When Sr3Mg11 (Immm) is calculated with r2SCAN meta-GGA, the imaginary part of the interband dielectric function at 3 eV is 4.3 and the imaginary part of the interband dielectric function at 5 eV is 1.4.

We ran r2SCAN meta-GGA on hexagonal Mg2Ni3Rh (P63/mmc) and found that its R(450 nm) is 60 %, its R(550 nm) is 61 %, its R(633 nm) is 61 % and its R(650 nm) is 61 %.

We ran r2SCAN with spin–orbit coupling on monoclinic MnSbTe4 (C2/m) and found that its Mn orbital magnetic moment (spin quantization axis along [0.56 0 1]) is 0.064 μ_B and its m_orb(Mn) for M ∥ b is 0.057 μ_B.

We ran HSE06 hybrid DFT on triclinic RbK2TiBr6 (P1) and found that its computed smallest valence-to-conduction band separation at the same k-point is 2.75 eV.

When monoclinic BaCo(PO4)2 (C2/m) is calculated with r2SCAN+U shifted to the HSE06 gap, the n(589 nm) at 3° from c is 2.10, the index of refraction along b at a wavelength of 589 nm is 2.24 and the 589 nm index of refraction with vibration direction approximately normal to (100) is 2.63.

We ran r2SCAN+rVV10 on monoclinic Cs2CeU2Se6 (C2/m) and found that its computed smallest valence-to-conduction band separation at the same k-point is 0.15 eV and its computed E_gap with SO coupling is 0.12 eV.

When tetragonal Cs3TeF8 (I-42m) is calculated with r2SCAN meta-GGA, the modulus of the Te atomic spin moment with SO coupling is 0.17 μ_B.

When triclinic Yb2VF8 (P-1) is calculated with r2SCAN+U, the largest spin magnetic moment in an atom-centered sphere is 1.57 μ_B.

We ran r2SCAN meta-GGA on cubic Sr3Ir4Ge4 (I-43m) and found that its DOS at the Fermi level is 0.62 per eV per atom.

We ran r2SCAN meta-GGA on cubic MgIrBi (F-43m) and found that its DOS at the Fermi level (SOC included) is 0.77 per eV per atom.

We ran r2SCAN+rVV10 on trigonal RbSrHoBr6 (P-31c) and found that its electron DOS effective mass is 8.3 mₑ, its effective density of states at the conduction band edge at 300 K is 6e+20 per cm³, its gap to the next-higher conduction band is 0.00 eV, its valence-band hole effective mass is 4.8 mₑ, its m_h* (DOS) is 10 mₑ and its effective density of states at the valence band edge at 300 K is 8.5e+20 per cm³.

We ran r2SCAN meta-GGA on cubic LiRhPdIn (F-43m) and found that its Rh 4d contribution to N(E_F) in states per eV per Rh atom is 0.47, its Pd 4d contribution to N(E_F) in states per eV per Pd atom is 0.14, its In 5s contribution to N(E_F) in states per eV per In atom is 0.055 and its In 5p contribution to N(E_F) in states per eV per In atom is 0.25.

We ran r2SCAN+rVV10 on Ta2IrS6 (C2/m) and found that its E_f is -0.96 eV/atom.

When AuCu3-type UTl3 is calculated with r2SCAN meta-GGA, the average net Bader charge per U atom is 1.35 e and the average net Bader charge per Tl atom is -0.45 e.

We ran HSE06 hybrid DFT on orthorhombic FrRuS2 (Immm) and found that its magnitude of the largest Ru magnetic moment within atomic spheres is 1.25 μ_B.

We ran r2SCAN meta-GGA on the 121Sb Mössbauer spectrum of Ca3Ga3SbSi2O14 (P321) and found that its antimony isomer shift referenced to InSb is 8.34 mm/s, its Sb quadrupole coupling constant is 1.64 mm/s, its antimony electric field gradient (V_zz) is -3.75 ×10²¹ V/m² and its asymmetry parameter of the electric field gradient at Sb is 0.00.